Within MACE-MPA-0 (machine-learned potential), Ga2AlP3 (space group I-4m2, no. 119) is found to have a volume per atom of 21 Å^3/atom.

A sheet of In2TeSe (+1% uniaxial strain in its plane, at right angles to a shortest lattice vector) was studied in PBEsol (remark: doubtful), where its ionisation energy equals 5.3 eV.

Within PBE, SrCaHf2O6 (space group P4/mmm, no. 123) is found to have a formation enthalpy of -3.3 eV per atom.

Within MACE-MPA-0 (machine-learned potential), MgCdCa8Se10 (space group P3m1, no. 156) is found to have a formation enthalpy of -1.7 eV per atom.

Ca3Mn2O7 (space group Cmcm, no. 63) (-3.6% uniaxial strain along [001]) was studied in PBE, where its directional harmonic mean hole mass ⟨1/m_h*⟩⁻¹ equals 2.220 m₀, its highest spin moment of any atom equals 2.381 μ_B, its E_strain equals 10.58 meV per atom and its σ_uniaxial (tensile > 0) equals -8.376 GPa.

Within GW (G0W0@PBE), strontiofluorite (strontium difluoride) is found to have a calculated E_g of 10.0 eV.

CoCuSi2 (space group Pmn2_1, no. 31) (-0.75% biaxial strain in the (100) plane) was studied in PBE, where its d_max from Cu to its first coordination shell equals 2.720 Å.

Within LDA, MgAg2SiS4 (space group I-4, no. 82) is found to have a CBM effective mass of 0.21 m₀.

Within rev-vdW-DF2, ordered Mo0.75W0.25S2 (space group Imm2, no. 44) (-1% biaxial strain in the (010) plane) is found to have a volume per atom of 18 Å^3/atom.

Within PBEsol, HfSi4C5 (space group Cm) is found to have a calculated E_g of 1.3 eV.

Within SCAN, a freestanding sheet of ordered W0.5Mo0.5Se2 (+2% biaxial strain in its plane) is found to have an electron affinity χ of 4.2 eV.

cubic Laves phase NaAu2 (at 2.5 GPa) was studied in PBE, where its Hill-averaged Poisson ratio equals 0.342, its longitudinal sound speed in the polycrystalline material equals 3.334 km s⁻¹, its transverse sound velocity v_t of the polycrystalline aggregate equals 1.634 km s⁻¹ and its θ_D from the mean sound velocity equals 200.7 K.

GaAl2NP2 (space group I-4m2) was studied in PET-OMAD-S (machine-learned potential), where its min. optical phonon freq. at Γ (imag. as negative) equals 107.9 cm⁻¹.

Within PBE0, ScGa2In3N6 (space group C2/m, no. 12) (+3% uniaxial strain along [001]) is found to have a calculated direct band gap of 2.992 eV.

Within PET-MAD-S 1.6 (machine-learned potential), Ga6PAs2Sb3 (space group Pm, no. 6) is found to have a Voigt–Reuss–Hill shear modulus of 36.69 GPa, an aggregate Young's modulus Y (VRH) of 90.73 GPa, a Hill-averaged Poisson ratio of 0.236, a H_V (empirical estimate) of 5.540 GPa, a longitudinal sound speed in the polycrystalline material of 4.483 km s⁻¹ and a transverse sound velocity v_t of the polycrystalline aggregate of 2.633 km s⁻¹.

GeCr2SiSe6 (space group R3, no. 146) was studied in revPBE, where its directional harmonic mean hole mass ⟨1/m_h*⟩⁻¹ equals 2.036 m₀ and its highest spin moment of any atom equals 2.854 μ_B.

CsCl-type iron monoaluminide (-2% biaxial strain in the (001) plane) was studied in CHGNet 0.3.0 (machine-learned potential), where its E_strain equals 4.332 meV per atom and its direction-averaged in-plane stress σ_ip (positive for tension) equals -2.879 GPa.

Within PBEsol, ordered W0.75Mo0.25O3 (space group Pmm2, no. 25) (-3% uniaxial strain along [001]) is found to have a volume per atom of 14 Å^3/atom.

CdHgIn2Al2O8 (space group Pm, no. 6) (-1.6% biaxial strain in the (001) plane) was studied in AM05, where its E_strain equals 4.485 meV per atom and its direction-averaged in-plane stress σ_ip (positive for tension) equals -3.671 GPa.

CuZnO2 (space group P3m1, no. 156) was studied in SevenNet-l3i5 (machine-learned potential), where its Voigt–Reuss–Hill shear modulus equals 14.92 GPa, its aggregate Young's modulus Y (VRH) equals 42.82 GPa, its C11 equals 155.2 GPa, its C12 equals 132.7 GPa, its C13 equals 89.42 GPa and its C33 equals 108.0 GPa.

Ba2LaCu2BiO7 (space group Pmm2, no. 25) was studied in MACE-MPA-0 (machine-learned potential), where its volume per atom equals 16 Å^3/atom.

Within PET-OMAD-S (machine-learned potential), Ni3Sb (space group P63/mmc) (+0.5% biaxial strain in the (0001) plane) (remark: without LO-TO splitting) is found to have a top zone-centre optical mode of 269 cm⁻¹.

Within WC, Sr2CrO4 (space group Fmmm, no. 69) (remark: not the ground state) is found to have a magnetic moment per atom of 0.0 μB/atom.

Y2CdS4 thiospinel (+0.5% biaxial strain in the (001) plane) was studied in r2SCAN, where its min. optical phonon freq. at Γ (imag. as negative) equals 60.15 cm⁻¹, its average high-frequency dielectric constant equals 5.516 and its polarization-averaged long-wavelength refractive index equals 2.349.